Computed values

1. ordered AlP<sub>0.4</sub>As<sub>0.2</sub>Sb<sub>0.4</sub>(100) slab (Imm2, no. 44), 4.1 Å thick: PBEsol+D3 electron affinity 3.56 eV
2. MgCd3Se3Te (P3m1), (11-20) surface, 10.9 Å film: DFT (r2SCAN) electron affinity 3.94 eV
3. Cu1 F6 Ni1(11-20) slab (R-3, no. 148), 7.3 Å thick: DFT (r2SCAN) (remark: doubtful) electron affinity 8.74 eV
4. P1 Pd1 Sc1(010) slab (Pnma, no. 62), 7.6 Å thick: DFT (PBEsol) electron affinity 3.96 eV
5. At2 Cd1 (R-3m, no. 166), nanosheet, thickness 1 layer: rVV10 electron affinity 4.14 eV
6. Cl6 Hf1 Rb2(0001) slab (R-3, no. 148), 11.6 Å thick: hybrid DFT (HSE06) electron affinity 2.29 eV
7. cotunnite-type MnF<sub>2</sub>(001) slab, 10.3 Å thick: HSEsol (remark: not the ground state) electron affinity 3.24 eV
8. Ce1 H2 O6 P2 (P-3m1, no. 164), nanosheet, 2-layer slab: TM electron affinity 5.25 eV